Computed values

AsCl₅ (space group C2/m, monoclinic) / HSE06+D3 (remark: doubtful) / harmonic mean of the directional hole effective masses: 1.507 mₑ